Simulation summary

Compound	Space group	Theory	Remark	Magnetic moment per atom [μ_B/atom]	experimental value
hexagonal Fe2BP3O12	P6_3/m, No. 176	r2SCANh	in its own antiferromagnetic order	0.00	-
tetragonal Pb2MnO4	P-42_1c, No. 114	DFT (PBEsol)	in its own antiferromagnetic order	0.00	-
hexagonal erbium metal	P6_3/mmc, No. 194	r2SCAN+D3	4f moments left out	0.59	saturation moment per atom 9.1 μB (0 K)
CdCl2-type nickel dichloride	-	DFT (r2SCAN)	-	0.67	-
B2 TiCo	Pm-3m	hybrid DFT (HSE06)	-	0.45	-
monoclinic KYbSiS4	P2_1, No. 4	RPBE	in its own antiferromagnetic order	0.00	-
cubic TiCoSn	F-43m, No. 216	HSE06+D3	in its own antiferromagnetic order	0.00	saturation moment per atom 0.119 μB (C1_b half-Heusler)
δ-MoN	P63mc	HSEsol	-	0.00	-
orthorhombic BaGd2ZnO5	Pnma, No. 62	PBE+D3	-	0.00	-
rock-salt chromium mononitride	-	LAK	in its own antiferromagnetic order	0.00	-
tetragonal Sc2Co	I4/mcm, No. 140	DFT (PBEsol)	-	0.00	-
rock-salt europium(II) oxide	-	r2SCAN0	-	3.50	saturation moment per atom 3.5 μB (NaCl type, 0 K)
monoclinic NaCeP2Se6	P2_1/c, No. 14	DFT (PBE)	-	0.05	-
orthorhombic chromous orthosilicate	Fddd, No. 70	RPBE	in its own antiferromagnetic order	0.00	-
CsCl-type GdRh	-	r2SCAN0	-	3.44	GdRh (phase not stated): saturation moment per atom 3.3 μB (4.2 K)
Ni3V2O8	Cmce	r2SCAN0	-	0.15	-
hexagonal LuCo3B2	P6/mmm, No. 191	B3LYP	-	0.05	-
Ni31Si12	P321	BEEF-vdW	-	0.00	-
CePt	Cmcm	vdW-DF3-opt2	-	0.30	-
MAX-phase V2GeC	-	SCAN	-	0.00	-
cubic GdIr2	Fd-3m, No. 227	hybrid DFT (HSE06)	-	2.36	saturation moment per atom 2.3 μB (MgCu2 type, 0 K)
hexagonal zirconium(III) chloride	P6_3/mcm, No. 193	HSE06+D3	in its own antiferromagnetic order	0.00	-
orthorhombic manganese(II) niobate	Pbcn, No. 60	revPBE+D3	D3 may have made this false; in its own antiferromagnetic order	0.00	-
hexagonal chromium(I) hydride	-	revPBE	-	0.00	-